First-principles data

| Compound | Space group | System | Functional | Remark | Result |
|---|---|---|---|---|---|
| aqueous conversion of [TiO(C6H5O3)(OH)3]²⁻ (distorted octahedral, singlet, ligand bound by 1 carbonyl O and 1 phenolic O) to [TiO(C6H5O3)(OH)3]²⁻ (trigonal bipyramidal, singlet, ligand bound by 1 phenolic O) | - | ligand, in any protonation state: maltolate | LC-ωPBE-D3(BJ)/SMD//B3LYP-D4 with no outer waters | not checked against measurements | standard Gibbs free energy change at 25 °C 11.5 kJ/mol |
| cubic Y2O3 | - | complex of a Hf dopant on an Y site and a Ca dopant on an Y site, charge 0, on the Y site with 6 O at 2.25 to 2.33 Å and the Y site with 6 O at 2.28 Å, atom: Hf with 6 O at 2.05 to 2.21 Å, part of the defect | PBEsol ΔSCF on r²SCAN geometries | such values missed their lab check, which had only other elements; the frozen core may make Hf's shifts 10 to 20% too large | Hf 4f core-level shift with respect to Hf_Y in the +1 charge state -0.34 eV |
| the gas-phase ligand exchange CrO2Cl2 + SiH3N(CH3)2 → CrO2(N(CH3)2)Cl + SiH3Cl | - | - | ωB97M-V//ωB97X-D3(BJ) | not checked against measurements | reaction enthalpy ΔH_r (298 K) -66.2 kJ/mol; Gibbs free energy change for the reaction at 100 °C and 1 bar -62.4 kJ/mol; Gibbs free energy change for the reaction at 200 °C and 1 bar -60.9 kJ/mol; Gibbs free energy change for the reaction at 300 °C and 1 bar -59.4 kJ/mol; Gibbs free energy change for the reaction at 400 °C and 1 bar -57.8 kJ/mol |
| Al on Si's site near the interface of SiO2 on the polar faces of Al0.25Ga0.75N | - | 3.8 Å into the amorphous SiO2 from interface 2, the N face, (000-1), of Al0.25Ga0.75N against SiO2, at a site bonded to 4 O | HSE06 | one site in one model; this method missed its lab check; includes rebonding | E_T,vert(0→-1) − E_V(Al0.25Ga0.75N) 1.98 eV; structural relaxation energy after vertical charging, q = 0 to q = -1 1.55 eV; ΔQ (0/-1) 6.4 amu^½ Å |
| polar orthorhombic HfO2 | Pca21 | complex of a Zr dopant on a Hf site and a Si dopant on a Hf site, charge +1, spin 1/2, about C1 symmetry, nucleus: Hf with 7 O at 2.01 to 2.48 Å, 2.48 Å from the atom with the most spin | r²SCAN on HSE06 geometries | the electron may be partly the host's own | atomic spin population (Voronoi partitioning) -0.004 electrons |
| amorphous mixed oxide of indium, gallium and zinc in the atomic proportions 2:1:2 | - | O atom (bonded to 2 In and 2 Zn; to 2 In and 1 Zn without the defect; 3.00 Å from the defect) at an O vacancy holding two H (charge +2; as one H on metal and a hydroxyl; the missing O was bonded to 1 In, 1 Ga and 1 Zn; nearest metals Ga at 1.7 Å, In at 2.3 Å, Zn at 2.4 Å, In at 3.3 Å and Zn at 3.4 Å) | r2SCAN | not checked against measurements; a learned potential made the glass; without the cell's charged background, about 0.2 eV higher per unit of positive charge; with the core hole its sign may differ | initial-state O 1s core-level binding energy shift relative to the O average in the defect-free film 0.05 eV; initial-state O 1s core-level shift (CLS) from the same atom's binding energy in the pristine structure 0.68 eV |
| amorphous GeS2 | - | reaction S-S + HBr → S-Br + H-S of one molecule with one S-S bond, mean over 3 typical bonds | r²SCAN on r²SCAN+rVV10 geometries | the same calculation in r2SCAN+rVV10 missed its lab check on reaction energies; a learned potential made the glass; many such bonds gave no path | reaction energy relative to the gas-phase molecule and the pristine glass (negative = exothermic) 0.66 eV |
| Ga-Zn-O in the amorphous phase (Ga:Zn at. ratio 1:1) | - | O atom (bonded to 1 Ga and 3 Zn; 3.03 Å from the defect) at an O vacancy (charge +2; the missing O was bonded to 2 Ga and 2 Zn; nearest metals Ga at 2.2 Å, Zn at 2.4 Å, Zn at 2.5 Å, Ga at 2.6 Å and Ga at 3.2 Å) | r2SCAN | such values missed their lab check; a learned potential made the glass | ¹⁷O quadrupole coupling constant (C_Q) 2.07 MHz; EFG tensor asymmetry 0.27 |
| beta-Si3N4 | - | complex of a Hf dopant on a Si site and a Ge dopant on a Si site, ground-state configuration in each charge state | DD-r²SCAN | the pair may not be bound; not checked against measurements | lowest principal value of the force dipole tensor at defect charge q = 0 (positive when it dilates the crystal) 20.1 eV; intermediate principal elastic dipole component, charge 0 (sign convention: positive = expansive) 28.0 eV; largest principal value of the elastic dipole tensor in charge state 0 (positive for lattice expansion) 32.7 eV |
| gas-phase ion-pair formation e⁻ + SeH(NHtBu) → SeH⁻ + NHtBu⁺ (rearranged) + e⁻ | - | - | B2GP-PLYP-D3(BJ)//ωB97X-D3(BJ) | not checked against measurements | thermodynamic energy threshold E_thr at 0 K 5.07 eV |
| gaseous ZnMe(OAc) | - | name: (acetato)(methyl)zinc | binary-encounter-Bethe (BEB) theory on G0W0 levels//ωB97X-D3(BJ) | this method missed its lab check | maximum total EI cross section 13.4 Å² |
| HfZrO4 | P-1 | Ag dopant on a Hf site, ordered compound, μ_i set to the pure elements | rev-vdW-DF2 with HSE06 band edges | not checked against measurements | formation energy with the Fermi level at midgap 10.86 eV; thermodynamically stable charge state at E_F = E_VBM + E_g/2 -2 e |
| CoSi2 | Fm-3m | migration of the Os interstitial | optB86b-vdW on r²SCAN geometries | not checked against measurements | activation energy for migration in three dimensions 2.59 eV; transition-state solution energy of Os, highest saddle, vs. elemental bulk Os 3.11 eV |
| Si(100)-(2×1), with one H on each dimer atom | - | band of the Si-H stretch of SiH bonded to three Si (one mode per cell) at the reacting site before the step Si-H* + SiPh(OMe)3 → Si-SiPh(OMe)2* + MeOH, 1.2 nm² cell | PBEsol | - | harm. freq. 2095 cm^-1 |
| (110) surface of molybdenum, initially bare, with 4.8 sulfur atoms added per square nanometer | - | recoil ejection of S from the surface, PKA: outermost S with 3 S–Mo bonds to the surface, E_PKA = 6.297 eV, direction: outward normal, cell: 0.84 nm², temperature: 0 K, one trajectory | r²SCAN molecular dynamics | - | peak retarding force on the recoiling sulfur atom 4.15 eV/Å; upward shift of the sulfur atom where the force is largest 0.70 Å; off-normal flight angle at the point of S escape 9 °; E_∥ of S as it clears the surface 0.01 eV; slab KE as S clears the surface 0.13 eV; max atomic displacement (slab atoms, at the time of S escape) 0.20 Å |
| amorphous mixed oxide of indium, gallium and zinc in the atomic proportions 3:2:1 | - | O atom (bonded to 2 In, 1 Ga and 1 Zn; 2.77 Å from the defect) at an O vacancy (charge 0; the missing O was bonded to 2 In, 1 Ga and 1 Zn; nearest metals Ga at 1.5 Å, In at 2.1 Å, In at 2.6 Å, Zn at 2.9 Å and Zn at 3.0 Å) | r2SCAN | not checked against measurements; a learned potential made the glass; with the core hole its sign may differ | initial-state O 1s core-level binding energy shift relative to the O average in the defect-free film 0.12 eV; initial-state O 1s core-level shift (CLS) from the same atom's binding energy in the pristine structure 0.09 eV |